{"compound": "Pd2Ca3", "space_group": "#148", "system": "neutral Pd-on-Ca antisite defect (10-fold site), 30-site supercell", "method": "HISS", "density of states within about 0.4 eV of the Fermi energy [states/eV per atom]": 0.356}